Simulation summary

| compound | system | theory | remark | result |
|---|---|---|---|---|
| sulfur substituting for a single rhodium atom 3.3 Å beneath the silicon-terminated (011) surface of RhSi in the MnP structure | b < a < c setting | rev-vdW-DF2 | - | S height above the topmost atoms of the clean surface -3.37 Å; shift of S from its lattice site 0.65 Å; nearest-neighbor S–Si distance 2.22 Å; nearest-neighbor S–Rh distance 2.39 Å; Bader charge on S -1.12 e; largest atomic displacement in the host lattice 0.38 Å |
| S in place of one Rh atom 1.8 Å below the Rh(100) surface | S relaxes off the site | rev-vdW-DF2 | metastable, as the impurity lies over 1 eV lower away from the site | S height above the topmost atoms of the clean surface -0.64 Å; shift of S from its lattice site 1.19 Å; nearest-neighbor S–Rh distance 2.22 Å; Bader charge on S -0.21 e; largest atomic displacement in the host lattice 0.21 Å |
| S in place of one Ni atom in the top plane of the ferromagnetic Ni(111) surface | - | rev-vdW-DF2 | - | S height above the topmost atoms of the clean surface -0.01 Å; shift of S from its lattice site 0.19 Å; nearest-neighbor S–Ni distance 2.33 Å; Bader charge on S -0.57 e; change in the slab's magnetic moment -1.2 μB; largest atomic displacement in the host lattice 0.04 Å |